K4BeSb2 (space group R-3m) by r2SCAN+rVV10 => r2SCAN product of volumetric thermal expansion coefficient and isothermal bulk modulus at 300 K 1.05 MPa/K, (∂T/∂P)_S at 300 K (r2SCAN+vdW) 22.0 K/GPa
ZrBrCl2 (space group Amm2, orthorhombic) by rev-vdW-DF2 => ΔHf -1.76 eV atom⁻¹
AgZnPO4 (space group I-4, tetragonal) by DFT-PBEsol => static εr 7.7
MgS2 (space group Ibam, orthorhombic) by r2SCAN+D3 => total magnetic moment per atom 0.00 μB/atom
SnNb2S4 (space group R-3m, rhombohedral) by isotropic Eliashberg theory in r2SCAN => isotropic Migdal–Eliashberg critical temperature 12.9 K
Zn2Se4O9 (space group C2, monoclinic) by r2SCAN+rVV10 => volume 13.5 Å3/atom
BiScO3 (space group R3m, rhombohedral) by DFT-r2SCAN => static εr 15.3
ordered BaMgSe0.5S1.5 (space group Cm, monoclinic) by r2SCAN+rVV10 => calculated electronic band gap 2.56 eV
RbCaIrH6 (space group F-43m, cubic) by r2SCAN, of the electrons alone, at long wavelengths => n 1.858, birefringence δ 0.000
tellurantimony (Sb2Te3), temperature: 600, doping: 21 by scattering in proportion to the density of states in r2SCAN with spin-orbit coupling => n-type Seebeck coefficient S (n = 10²¹ cm⁻³, T = 600 K, τ⁻¹ ∝ DOS) -2 uV/K, S (p-type, 10²¹ cm⁻³, 600 K, 1/τ ∝ DOS) -6 uV/K
PbP2O6 (space group C2, monoclinic) by DFT-r2SCAN => calculated smallest valence-to-conduction band separation at the same k-point 5.09 eV
Mg2Ru2Ge (space group I4/mmm, tetragonal) by DFT-r2SCAN => crystallographic density Dx 6.86 g/cc, formation energy with respect to competing phases 121 meV atom⁻¹, E_coh per atom 4.13 eV atom⁻¹, D(EF) 0.69 per eV per atom
CuTe2I (space group P2_1/c, monoclinic) by r2SCAN+rVV10 => effective hole mass mh* along the direction of largest mass 4.44 m₀, splitting between the top two valence bands at the VBM 0.05 eV, minimum energy separation to the next conduction band for states near the CBM 0.05 eV, minimum splitting between the top two valence bands near the VBM 0.00 eV, avg. intralayer hole eff. mass 2.45 m₀
HfWSi (space group F-43m) by DFT-r2SCAN (remark: the magnetic order is undecided) => total magnetic moment per atom 0.16 μB/atom
BaSi4 (space group R-3m, rhombohedral) by DFT-r2SCAN => total magnetic moment per atom 0.00 μB/atom
MoF3 (space group R-3c, rhombohedral) by DFT-r2SCAN => crystallographic density Dx 4.51 g/cc, formation energy with respect to competing phases -148 meV atom⁻¹ [observed: density 4.5 g/cm³ (VF3 type, rhombohedral, powder, X-ray)]
Sc2Ti2O7 (space group C2/m, monoclinic) by DFT-r2SCAN => maximum phonon frequency ω_max at the Gamma point (no NAC) 886 cm⁻¹, frequency of the most intense Raman mode in the 120–400 cm⁻¹ range 333 cm⁻¹, scattering efficiency S of the strongest band at Raman shifts from 120 to 400 cm⁻¹ 171.2 10⁻⁹ per cm and steradian, total Raman scattering efficiency in the 120–400 cm⁻¹ range (excluding LO modes) 574.5 10⁻⁹ per cm and steradian, Raman area ratio A_peak/A_total (strongest peak within 120–400 cm⁻¹ over full spectrum) 16 %
InGeP (space group Imm2, orthorhombic) by DFT-r2SCAN => ΔHf -0.13 eV atom⁻¹
Rb2Po2O5 (space group Pba2, orthorhombic) by DFT-r2SCAN => calculated smallest valence-to-conduction band separation at the same k-point 1.79 eV
L10 TiGa (space group P4/mmm) by DFT-PBEsol => clean-limit coherence length 4571 nm, twice the first moment of the Eliashberg function α²F(ω) 193 meV², defect-free London length λL 46 nm, logarithmically averaged phonon energy ħω_log 20.2 meV
BaGaSnH (space group P3m1, trigonal) by DFT-HSE06 => calculated electronic band gap 0.88 eV
Mg2Rh (space group Pnma, orthorhombic) by DFT-r2SCAN => total magnetic moment per atom 0.00 μB/atom
AsTeI (space group P3m1, trigonal) by rev-vdW-DF2 => volume 31.7 Å3/atom
Ca3Ni4As4 (space group P-6m2, hexagonal) by DFT-r2SCAN => volume 20.8 Å3/atom
Ba2PbBiO6 (space group Fm-3m, cubic) by DFT-r2SCAN => volume 16.2 Å3/atom
Ba7HfSn6O21 (space group P4/mmm) by a calculation of effective masses (r2SCAN on HSE06's structure, without spin-orbit coupling) => minimum eigenvalue of the hole effective-mass tensor 1.38 m₀, effective hole mass mh* along the direction of largest mass 11.8 m₀, splitting between the top two valence bands at the VBM 0.10 eV, minimum energy separation to the next conduction band for states near the CBM 0.45 eV, minimum splitting between the top two valence bands near the VBM 0.01 eV, energy separation between the CBM and the opposite-spin conduction band edge 0.00 eV
ordered SnI1.5Br0.5 (space group P2_1/m, monoclinic) by r2SCAN+rVV10 => volume 37.7 Å3/atom
Nb2TeO7 (space group P2_1/c, monoclinic) by r2SCAN+D4 => ΔHf -2.35 eV atom⁻¹
PtSbS (space group P2_13, cubic) by r2SCAN+rVV10 => ΔHf -0.47 eV atom⁻¹
NaBP2O7 (space group Aem2, orthorhombic) by r2SCAN, on the structure from r2SCAN+rVV10 => ε∞ (r2SCAN) 2.13
Mg4BeSi10O25 (space group Ccc2, orthorhombic) by DFT-r2SCAN => ΔHf -3.00 eV atom⁻¹
CaBe2N2 (space group P-3m1) by r2SCAN with independent particles and HSE06's gap, where absorption reaches 1 per μm (remark: by direct transitions alone, 1.15 eV above the indirect gap) => optical absorption edge taken at α = 1 μm⁻¹ 4.23 eV